Task: estimate the HSE06 on r2SCAN geometries result for a Ga atom (with a share of the trapped electrons; neighbours O at 1.85, 1.88 and 1.89 Å; nearest metal Zn at 2.48 Å; 1.71 Å from the defect) at an O vacancy (charge 0; the missing O was bonded to 1 Ga and 2 Zn; nearest metals Zn at 1.6 Å, Ga at 1.7 Å, Zn at 1.8 Å, Zn at 2.7 Å and Zn at 3.3 Å) in amorphous InGaZnO4 (remark: such values missed their lab check; a learned potential made the glass; the sign means little, as η is near 1).
Answer: ⁷¹Ga C_Q -12.9 MHz and quadrupolar asymmetry parameter ηQ 0.86